Simulation summary

amorphous In-Ga oxide (In:Ga = 3:1), In atom (bonded to 5 O at 2.11 to 2.19 Å), defect-free, quenched sample 6 by r2SCAN with semicore states (remark: such values missed their lab check, which had only other elements; a learned potential made the glass) → ¹¹⁵In C_Q 282 MHz
amorphous ternary oxide containing indium and zinc in a mole ratio of 5 to 1, In atom (with a share of the trapped electrons; neighbours O at 2.09, 2.12, 2.18 and 2.25 Å; nearest metal In at 2.94 Å; 1.93 Å from the defect) at an O vacancy with one H 2.8 Å away (charge -1; as H on metal; the missing O was bonded to 3 In; the metals nearest to the vacant site are In at 1.5 Å, In at 1.9 Å, In at 2.3 Å, In at 2.8 Å and In at 3.4 Å) by r2SCAN meta-GGA (remark: such values missed their lab check, which had only other elements; a learned potential made the glass; metals trap two of the electrons, and in HSE06 such forms are almost never as stable as charge +1; the sign means little, as η is near 1) → ¹¹⁵In C_Q -179 MHz, electric-field-gradient (EFG) asymmetry η 0.94
amorphous ternary oxide containing indium and zinc in a mole ratio of 2 to 1, In atom (bonded to 5 O and 1 H; to 5 O without the defect; 2.03 Å from the defect) at interstitial H (charge -1; as H on metal; nearest metals In at 1.9 Å, In at 2.0 Å, Zn at 2.5 Å, Zn at 2.8 Å and In at 3.0 Å) by LAK on r2SCAN geometries (remark: such values missed their lab check, which had only other elements; a learned potential made the glass; usually not the lowest form at this charge) → ¹¹⁵In C_Q 132 MHz
amorphous In-Ga-Zn-O (In:Ga:Zn = 10:1:1), In atom (bonded to 6 O at 2.11 to 2.34 Å), quenched sample no. 7, free of defects by r2SCAN with semicore states (remark: such values missed their lab check, which had only other elements; a learned potential made the glass) → ¹¹⁵In C_Q 239 MHz